Simulation summary

At the r2SCAN+D4+SOC level, a (010)-oriented BaZnGa surface (space group No. 62) (7.3 Å film) (remark: doubtful: it includes the strain energy of another functional's geometry) shows a surface energy per unit area of 0.70 J/m².
At the MS1 level, the (11-20) surface of RbSnInCl6 (space group P312) (3.5 Å film) (remark: doubtful: it includes the strain energy of another functional's geometry) shows a surface energy per unit area of 0.11 J/m².
According to GGA-PBEsol, a (110)-oriented Hf$_5$MoFe$_4$ surface (space group No. 123) (6.6 Å film) has a surface energy per unit area of 2.49 J/m².
At the optB88-vdW level, the (0001) surface of PtPd3Bi8 (space group R-3) (11.7 Å film) (remark: doubtful: it includes the strain energy of another functional's geometry) shows a surface energy per unit area of 0.86 J/m².